First-principles data

Task: estimate the r²SCAN result for an In atom (bonded to 5 O; 2.72 Å from the defect) at interstitial H (charge +1; as a hydroxyl; nearest metals Zn at 2.6 Å, In at 2.6 Å, In at 2.7 Å, Zn at 2.9 Å and Ga at 3.2 Å) in InGaZnO4 quenched into the amorphous state at 270 K ps⁻¹ (remark: not checked against measurements; a learned potential made the glass; includes a lasting rearrangement of the glass; without the cell's charged background, about 0.2 eV higher per unit of positive charge; with the core hole its sign may differ).
Answer: In 1s XPS binding energy shift (initial-state approximation) referenced to the mean of all In sites in the defect-free film 0.09 eV and initial-state contribution to the In 1s binding energy shift, referenced to the same atom with no defect present -0.18 eV

Q: What does r²SCAN give for an In atom (bonded to 5 O; 3.92 Å from the defect) at an O vacancy holding one H (charge -1; as H on metal; the missing O was bonded to 2 In, 1 Ga and 1 Zn; nearest metals In at 1.7 Å, Zn at 2.2 Å, Ga at 2.3 Å, In at 3.1 Å and Ga at 3.4 Å) in amorphous 2:3:1 indium-gallium-zinc oxide (remark: not checked against measurements; a learned potential made the glass; it may ionize in a larger cell; metals trap two of the electrons, and in HSE06 such forms are almost never as stable as charge +1; without the cell's charged background, about 0.2 eV higher per unit of positive charge; with the core hole its sign may differ)?
A: The In 1s XPS binding energy shift (initial-state approximation) referenced to the mean of all In sites in the defect-free film is -0.14 eV and the initial-state contribution to the In 1s binding energy shift, referenced to the same atom with no defect present is 0.05 eV.

Q: What does r²SCAN give for an In atom (neighbours O at 2.05, 2.17, 2.26 and 2.31 Å; H at 1.75 Å; nearest metal Ga at 2.92 Å; 1.75 Å from the defect) at an O vacancy holding one H (charge -1; as H on metal; the missing O was bonded to 2 In and 1 Ga; nearest metals Zn at 1.6 Å, Ga at 1.7 Å, In at 2.3 Å, In at 2.5 Å and In at 3.7 Å) in amorphous 1:2:1 indium-gallium-zinc oxide (remark: not checked against measurements; a learned potential made the glass; metals trap two of the electrons, and in HSE06 such forms are almost never as stable as charge +1; without the cell's charged background, about 0.2 eV higher per unit of positive charge; with the core hole its sign may differ)?
A: The In 1s XPS binding energy shift (initial-state approximation) referenced to the mean of all In sites in the defect-free film is 0.14 eV and the initial-state contribution to the In 1s binding energy shift, referenced to the same atom with no defect present is 0.07 eV.

Q: What does r²SCAN give for an In atom (bonded to 6 O; 3.06 Å from the defect) at interstitial H (charge +1; as a hydroxyl; nearest metals Zn at 2.5 Å, In at 2.6 Å, In at 2.7 Å, In at 3.1 Å and Zn at 3.1 Å) in amorphous oxide of In and Zn in the atomic ratio 2:1 (remark: not checked against measurements; a learned potential made the glass; includes a lasting rearrangement of the glass; without the cell's charged background, about 0.2 eV higher per unit of positive charge; with the core hole its sign may differ)?
A: The In 1s XPS binding energy shift (initial-state approximation) referenced to the mean of all In sites in the defect-free film is -0.16 eV and the initial-state contribution to the In 1s binding energy shift, referenced to the same atom with no defect present is -0.12 eV.

Task: estimate the r²SCAN result for an In atom (bonded to 5 O; to 4 O without the defect; 2.99 Å from the defect) at an O vacancy (charge 0; the missing O was bonded to 1 In and 3 Zn; nearest metals Zn at 1.7 Å, Zn at 1.8 Å, In at 2.2 Å, Zn at 2.7 Å and In at 3.0 Å) in amorphous oxide of In and Zn in the atomic ratio 1:2 (remark: not checked against measurements; a learned potential made the glass; it may ionize in a larger cell; includes a lasting rearrangement of the glass; with the core hole its sign may differ).
Answer: In 1s XPS binding energy shift (initial-state approximation) referenced to the mean of all In sites in the defect-free film 0.03 eV and initial-state contribution to the In 1s binding energy shift, referenced to the same atom with no defect present -0.12 eV

Q: What does r²SCAN give for an In atom (bonded to 6 O; 2.63 Å from the defect) at an O vacancy holding two H (charge +2; as one H on metal and a hydroxyl; the missing O was bonded to 1 In and 2 Ga; nearest metals Ga at 1.9 Å, Ga at 2.2 Å, In at 2.8 Å, In at 3.4 Å and In at 3.5 Å) in amorphous In-Ga-Zn oxide (In:Ga:Zn = 3:1:1) (remark: not checked against measurements; a learned potential made the glass; without the cell's charged background, about 0.2 eV higher per unit of positive charge; with the core hole its sign may differ)?
A: The In 1s XPS binding energy shift (initial-state approximation) referenced to the mean of all In sites in the defect-free film is 0.35 eV and the initial-state contribution to the In 1s binding energy shift, referenced to the same atom with no defect present is 0.39 eV.

Task: estimate the r²SCAN result for an In atom (neighbours O at 2.05, 2.08, 2.11, 2.13 and 2.33 Å; nearest metal Ga at 2.99 Å; 3.94 Å from the defect) at interstitial H (charge +1; as a hydroxyl; nearest metals In at 2.4 Å, In at 2.6 Å, In at 2.6 Å, In at 2.8 Å and In at 2.9 Å) in amorphous oxide of In and Ga in the atomic ratio 3:1 (remark: not checked against measurements; a learned potential made the glass; without the cell's charged background, about 0.2 eV higher per unit of positive charge; with the core hole its sign may differ).
Answer: In 1s XPS binding energy shift (initial-state approximation) referenced to the mean of all In sites in the defect-free film 0.37 eV and initial-state contribution to the In 1s binding energy shift, referenced to the same atom with no defect present 0.45 eV

Q: What does r²SCAN give for an In atom (bonded to 5 O; to 6 O without the defect; 2.36 Å from the defect) at an O vacancy (charge +2; the missing O was bonded to 1 In, 1 Ga and 2 Zn; nearest metals Zn at 2.1 Å, Zn at 2.3 Å, In at 2.4 Å, Ga at 2.4 Å and Zn at 3.3 Å) in amorphous 2:1:3 indium-gallium-zinc oxide (remark: not checked against measurements; a learned potential made the glass; without the cell's charged background, about 0.2 eV higher per unit of positive charge; with the core hole its sign may differ)?
A: The In 1s XPS binding energy shift (initial-state approximation) referenced to the mean of all In sites in the defect-free film is -0.16 eV and the initial-state contribution to the In 1s binding energy shift, referenced to the same atom with no defect present is 0.59 eV.

Task: estimate the r²SCAN result for an In atom (neighbours O at 2.05, 2.15, 2.35 and 2.47 Å; H at 1.69 Å; nearest metal Ga at 3.12 Å; 1.69 Å from the defect) at an O vacancy holding one H (charge -1; as H on metal; the missing O was bonded to 2 In and 2 Ga; nearest metals Ga at 1.6 Å, Ga at 1.7 Å, In at 2.5 Å, In at 2.9 Å and In at 3.5 Å) in amorphous 3:2:1 indium-gallium-zinc oxide (remark: not checked against measurements; a learned potential made the glass; metals trap two of the electrons, and in HSE06 such forms are almost never as stable as charge +1; includes a lasting rearrangement of the glass; without the cell's charged background, about 0.2 eV higher per unit of positive charge; with the core hole its sign may differ).
Answer: In 1s XPS binding energy shift (initial-state approximation) referenced to the mean of all In sites in the defect-free film 0.10 eV and initial-state contribution to the In 1s binding energy shift, referenced to the same atom with no defect present -0.03 eV

Q: What does r²SCAN give for an In atom (with a share of the trapped electrons; neighbours O at 2.03, 2.26, 2.27 and 2.37 Å; nearest metal Zn at 2.72 Å; 5.41 Å from the defect) at interstitial H (charge -1; as a hydroxyl; nearest metals Zn at 2.4 Å, Zn at 2.4 Å, Zn at 2.6 Å, Zn at 2.8 Å and In at 2.9 Å) in amorphous oxide of In and Zn in the atomic ratio 1:5 (remark: not checked against measurements; a learned potential made the glass; it may ionize in a larger cell; metals trap two of the electrons, and in HSE06 such forms are almost never as stable as charge +1; without the cell's charged background, about 0.2 eV higher per unit of positive charge; with the core hole its sign may differ)?
A: The In 1s XPS binding energy shift (initial-state approximation) referenced to the mean of all In sites in the defect-free film is 0.00 eV and the initial-state contribution to the In 1s binding energy shift, referenced to the same atom with no defect present is -0.24 eV.

Q: What does r²SCAN give for an In atom (with a share of the trapped electrons; neighbours O at 2.15, 2.17 and 2.31 Å; nearest metal In at 2.99 Å; 1.66 Å from the defect) at an O vacancy with one H 2.5 Å away (charge -1; as H on metal; the missing O was bonded to 3 In; the metals nearest to the vacant site are In at 1.7 Å, In at 2.0 Å, In at 2.5 Å, In at 3.3 Å and In at 4.0 Å) in glassy In2O3 (remark: not checked against measurements; a learned potential made the glass; it may ionize in a larger cell; metals trap two of the electrons, and in HSE06 such forms are almost never as stable as charge +1; without the cell's charged background, about 0.2 eV higher per unit of positive charge; with the core hole its sign may differ)?
A: The In 1s XPS binding energy shift (initial-state approximation) referenced to the mean of all In sites in the defect-free film is 0.35 eV and the initial-state contribution to the In 1s binding energy shift, referenced to the same atom with no defect present is 0.15 eV.

Q: What does r²SCAN give for an In atom (bonded to 6 O; 3.67 Å from the defect) at an O vacancy (charge +2; the missing O was bonded to 1 In and 2 Zn; nearest metals Zn at 2.0 Å, Zn at 2.1 Å, In at 2.3 Å, Zn at 3.2 Å and In at 3.6 Å) in amorphous oxide of In and Zn in the atomic ratio 5:1 (remark: not checked against measurements; a learned potential made the glass; without the cell's charged background, about 0.2 eV higher per unit of positive charge; with the core hole its sign may differ)?
A: The In 1s XPS binding energy shift (initial-state approximation) referenced to the mean of all In sites in the defect-free film is -0.15 eV and the initial-state contribution to the In 1s binding energy shift, referenced to the same atom with no defect present is 0.47 eV.